Within HSE06 at r²SCAN's lattice, the Liᵢ defect in monoclinic gallium oxide (q = +1, point group Cs) is found to have a shortest Li–O bond length at the defect of 1.740 Å.